Computed values

Ba2MnCo3Sb4 (C222) by SCAN+rVV10 -> density of states within about 0.4 eV of the Fermi level 0.561 states/eV per atom, spin polarisation near the Fermi level -15.41 %, largest spin moment on one atom 3.746 μB
TiMoCN (P4mm) by MACE-MPA-0 (machine-learned potential) -> lowest optical phonon at the zone centre (negative if imaginary) 92.35 cm⁻¹
TiCuAl$_2$ (P4mm) by r2SCAN -> bulk modulus 121 GPa
InTaO$_4$ (C2/m), uniaxially strained by +1.5% along [010], zero transverse strain by r2SCAN -> energy relative to the unstrained cell 3.081 meV/atom, uniaxial stress, positive in tension 4.533 GPa
Be$_2$Cd$_2$S$_3$Se (P3m1) by TASK -> electron effective mass 0.27 electron masses
MgHfGeO$_5$ (Cmc2$_1$) by HSE06 (remark: doubtful: it includes the strain energy of another functional's geometry) -> energy of mixing from MgGe2O5 and MgHf2O5 in the Cmcm structure 37.65 meV/atom
NaAlSnTe$_4$ (I$\bar{4}$) by SCAN -> volume 37.0 Å³ per atom
Cu$_3$Zn (P$\bar{6}$m2) by r2SCAN -> volume 12.0 Å³ per atom
Ta$_5$Ru (C2/m), under uniaxial strain of -1.5% in the [010] direction by HSE06 -> volume 17.0 Å³ per atom
SrV2PdO8 (P-3) by r2SCAN (remark: without LO-TO splitting) -> highest zone-center phonon 957 cm⁻¹
VTaCSe$_2$ (P3m1), +1.5% biaxial (11$\bar{2}$0) strain at constant perpendicular cell length by HSE06+D3(BJ) (remark: without LO-TO splitting) -> highest zone-center phonon 621 cm⁻¹
ScPdCoIn (F$\bar{4}$3m) by LDA (remark: doubtful) -> volume 15.3 Å³ per atom